* AlIn3N4 (P-43m), neutral N vacancy, 32-atom cell, from the pure elements: SevenNet-0+D3(BJ) (machine-learned potential) formation energy E_f 2.02 eV
* Ag2S (Cmcm), (100) surface, 9.3 Å film: DFT (r2SCAN) electron affinity χ 4.04 eV; vs lab value: Ag2S (P21/c): electron affinity = 3.66 eV
* In3As2Sb (I-4m2), (100) surface, 8.8 Å film: DFT (PBEsol) computed E_g 0.66 eV
* BiSbTe3, neutral Bi vacancy in a sheet, 20 atoms per supercell: DFT (PBE) out-of-plane distance between the outermost atoms 7.880 Å, mean radial shift ⟨Δr⟩ of the defect's first neighbours (negative if inward) 0.055 Å, largest atomic shift in the host crystal 1.696 Å
* CoNiAl2 (P21), (001) face, 9.1 Å thick film: DFT (PBEsol) vacuum work function 4.48 eV
* MoReS3Se (Pm), 2D form, thickness 1 layer: DFT (PBE) density of electronic states g(E) within roughly 0.2 eV on either side of the Fermi level 0.488 states/eV per atom
* Fe4Ni, slab model of the (001) surface, about 7 Å thick, with manganese in place of the outermost iron: DFT (PBEsol) density of electronic states g(E) within roughly 0.2 eV on either side of the Fermi level 2.018 states/eV per atom, spin polarization ratio near the Fermi energy -5.14 %, largest local spin magnetic moment μ_spin 2.709 μB
* monoclinic zirconium dioxide (P21/c), (001) face, 7.8 Å thick film: RPBE electron affinity χ 2.80 eV; vs lab value: ZrO2 (phase not stated): electron affinity = 2.4 eV